Calculations on Ca at the Hf position complexed with C at the O position (CaHf–CO) in monoclinic HfO2 (charge +2, at a 3-fold site of O, C1 symmetry, local vibrational mode: the highest of 2, mainly a stretch of O-C) with HSE06 at r2SCAN's lattice (remark: its lab check passed, but had no case like this) yield a harmonic wavenumber ν̃ of 1371 1/cm. With LAK ΔSCF on r2SCAN geometries, we obtain for a Ti atom (bonded to 5 N at 1.91 to 2.21 Å; 2.0 Å from the defect's centre; in the electrode's outer plane against the amorphous HfO2) at an O vacancy (2.1 Å into the amorphous HfO2 from the electrode's outer plane) in a stack of junction of amorphous HfO2 and amorphous SiO2 between TiN(001) slabs with its oxygen content raised by 1.7 atoms per square nanometer (remark: atoms' shifts narrowly missed their lab check; one small model of the interface; includes a wider rearrangement of the stack; atoms move off their sites) a Ti 2p3/2 XPS peak position in binding energy (EF = 0, calibrated to one measured peak) of 455.35 eV and a Ti 2p binding energy shift with respect to the average peak position within the electrode without the defect of 0.35 eV. Calculations on an O atom (neighbours Ga at 1.84 Å (which has 4 O), Ga at 1.89 Å (4 O), In at 2.25 Å (4 O), Zn at 2.44 Å (4 O); 2.61 Å from the defect) at an O vacancy holding two H (charge 0; as two H on metals; the missing O was bonded to 2 In and 1 Zn; nearest metals In at 2.1 Å, In at 2.5 Å, Zn at 2.5 Å, Zn at 2.6 Å and Zn at 3.7 Å) in amorphous InGaZnO4 of low density (4.75 g/cm³) with HSE06 ΔSCF on r2SCAN geometries (remark: not checked against measurements; a learned potential made the glass) yield an O 1s chemical shift in binding energy, referenced to the average of all O sites in the defect-free film of 0.02 eV. With RPBE//rev-vdW-DF2, we obtain for the elementary step *SiO → *O + *Si on Ru(10-15) (remark: the saddle has no imaginary mode on a rigid slab) a reaction barrier measured from the adsorbed reactant of 1.13 eV and an apparent activation energy relative to the gas-phase reactant of -2.37 eV. With HSE06 ΔSCF on r2SCAN+rVV10 geometries, we obtain for an O atom (in a molecule with no bond to the surface; bonded to C and Si; accepting an H bond from O) of intact adsorbed (3-aminopropyl)triethoxysilane on a-SiO2 with OH coverage of 4.1 nm⁻² (coverage 0.69 per nm²) (remark: its lab check passed, but had no case like this; one small patch, and a learned potential made the glass; the surface is metastable, as it has a lower form) a BE(O 1s) relative to E_vac of the surface prior to adsorption (single-line experimental calibration) of 538.30 eV and an O 1s CLS relative to the substrate component of 0.13 eV. Calculations on an O vacancy near the interface of SiO2 on Si3N4 (2.7 Å into the amorphous SiO2 from interface 1, at a site bonded to 2 Si) with HSE06 (remark: one site in one model) yield a total spin magnetisation in charge state 0 of 0.00 μB and a shortest distance between Si atoms on opposite sides of the vacancy, charge state 0 of 2.63 Å. With r2SCAN+rVV10, we obtain for a single Rh adatom at a B step (with a triangular microfacet), with Sb in every second site of its edge, of Rh(111) (remark: this method missed its lab check on metal adatoms; the adatom is metastable, as it's lower once it enters or rearranges the surface; the slab's magnetism may be an artefact; the added element's arrangement is assumed) an energy change on adsorbing a free atom at the step's foot (negative if bound) of -4.924 eV. With RPBE//rev-vdW-DF2, we obtain for the surface reaction Al(C2H5)2* + RuCl4* ⟶ Al(C2H5)2Cl* + RuCl3* on the Al-terminated RuAl(100) slab an activation energy relative to the separately adsorbed reactants of 0.42 eV.